Calculated properties

AlB2-type LuB2
functional: linear response in PBEsol
electron-phonon coupling λ: 0.35

Li2MgPt4Zn in P4/mmm
functional: DFT-PBEsol
phonon-limited resistivity at 300 K: 4.1 μΩ cm

RaBa2O2Te in Immm
functional: DFT-r2SCAN
volume: 29.8 Å³/atom

Li3TmZn5 in P-3m1
functional: r2SCAN, Reuss's bound at 300 K
Reuss bulk modulus at 300 K by r2SCAN: 52.4 GPa

LaNi2B2C in I4/mmm
functional: DFT-r2SCAN
phonon-limited resistivity at 300 K along the best direction in r2SCAN: 14.64 μΩ cm
ratio of the highest to the lowest resistivity by direction in r2SCAN: 1.68
phonon-limited resistivity at 77 K by Ziman's formula in r2SCAN: 2.05 μΩ cm
rise of the phonon-limited resistivity with temperature at 300 K in r2SCAN: 0.411 % per K
Drude lifetime of the electrons at 300 K in r2SCAN: 13.8 fs
plasma energy in r2SCAN: 4.58 eV

Zr6RuPbSe in P-6, hexagonal
functional: DFT-PBEsol
density: 8.43 g/cm³
states at Fermi level: 0.97 per eV per atom

YTc2Si2B in P4/mmm
functional: DFT-r2SCAN
calculated band gap: 0.00 eV

MgSn4Te5 in P3m1, trigonal
functional: DFT-r2SCAN
volume: 33.6 Å³/atom